PBEsol predicts that Hf0.25Zr0.75O2 in the tetragonal P42/nmc phase with 6.25% silicon substitution on the cation sublattice (zero stress, one Zr23Hf7Si2O64 special quasirandom structure (SQS)) (remark: not checked against measurements; the tetragonal cell is distorted, and is tetragonal only on average) has an average high-frequency dielectric constant ε_∞ of 5.34.
r²SCAN with HSE06 band edges predicts that a Pt_i center in quartz-type GeO2 (optimal growth conditions for doping, Pt at 0 eV on a chemical-potential scale where the pure element is 0) (remark: a lower state may be missing; an unsure finite-size correction; not checked against measurements) has a formation energy E_f of the defect with charge +4 for a Fermi level at the top of the valence band of -3.02 eV, a formation energy E_f of the defect with charge +3 for a Fermi level at the top of the valence band of -3.37 eV, a formation energy E_f of the defect with charge +2 for a Fermi level at the top of the valence band of -2.31 eV and a formation energy ΔE_f with the Fermi level at the center of the bandgap of 3.18 eV.
r2SCAN predicts that an ordered alloy with In on 1 of 4 Ga sites in GaN in P63mc (wurtzite structure, neutral Ga3InN4 cell of symmetry P3m1, In fills whole (0001) planes, in shear on (10-10) along [-12-10], other stresses relaxed) has a separation of the gallium–nitrogen neighbours most extended by the load when sheared to 0% strain of 1.987 Å, a separation of the gallium–nitrogen neighbours most extended by the load when sheared to 1.4% strain of 1.991 Å, a separation of the gallium–nitrogen neighbours most extended by the load when sheared to 3.5% strain of 1.997 Å, a separation of the gallium–nitrogen neighbours most extended by the load when sheared to 7% strain of 2.008 Å, a separation of the gallium–nitrogen neighbours most extended by the load when sheared to 10.5% strain of 2.020 Å and a separation of the gallium–nitrogen neighbours most extended by the load when sheared to 14% strain of 2.031 Å.
r²SCAN ΔSCF gives the (Sn_Ge–F_i) defect complex in diamond-cubic Ge in Fd-3m, No. 227 (at the measured lattice, charge +1, atom: Ge with 1 F at 1.88 Å and 3 Ge at 2.42 to 2.43 Å, 1.9 Å from the defect) (remark: such values missed their lab check; one k-point can split like atoms by about 0.3 eV) a Ge 2p BE shift vs. pristine crystal of 0.91 eV, an initial-state contribution to the Ge 2p core-level shift relative to the perfect crystal of 0.74 eV and a core-hole screening component of the germanium 2p XPS chemical shift vs. the defect-free crystal of 0.17 eV.
DD-PBE0 on HSE06 geometries predicts that the (Be_Si–Be_Si) defect complex in 4H-SiC (4H polytype, charge -1, spin 1/2, on the hexagonal site of Si and the hexagonal site of Si, about C1 symmetry, nucleus: Si with 4 C at 1.87 to 1.89 Å, 1.87 Å from the atom with the most spin) has a site spin magnetisation (Voronoi-cell integration) of 0.005 electrons.
r²SCAN on r²SCAN+rVV10 geometries predicts that γ-InSe (R3m) with Si on 6.25% of the In sites (1.1×10²¹ cm⁻³) (bulk layered crystal, periodic array of neutral dopants, site beside 3 Se and 1 In (in its layer's upper half, along z), at the undoped r2SCAN+rVV10 lattice, site symmetry 3m) (remark: not checked against measurements; another form is close in energy, and other methods may prefer it) has a shift of the Fermi level relative to the conduction band edge due to spin-orbit coupling (rigid-band undoped host, same electron count) of -0.006 eV.
ωB97X-D3(BJ) predicts that the transition state of the gas-phase protolysis Ir(hfac)(CO)2 + HI → IrI(CO)2 + Hhfac (singlet path, step 2 of 2; Hhfac: hexafluoroacetylacetone (enol), hfac: hexafluoroacetylacetonate) has a magnitude of the imaginary vibrational frequency of 47 1/cm, an additional inter-reactant Ir–H bond distance of 1.53 Å, a Mayer bond order (MBO) of the additional Ir–H bond linking the reactants of 0.89, an additional inter-reactant C–I bond distance of 4.51 Å, a Mayer bond order (MBO) of the additional C–I bond linking the reactants of 0.13 and a q_Hirshfeld (first reactant fragment) of 0.10 e.
rev-vdW-DF2 predicts that the band of the antisymmetric deformation of CH3 bonded to Pt (mixed with the antisymmetric deformation of CH3 bonded to two Mo and Pt; 2 modes per cell) at the reacting site after the step Pt(MeCp)Me3 → Pt(MeCp)Me2* + Me* on bare Mo(110) (1.1 nm² cell) (remark: such values missed their lab check in r2SCAN+rVV10; other bonds also changed, which the equation doesn't show; the product may have lower forms) has a harmonic band position averaged over modes with intensities as weights of 1404 1/cm.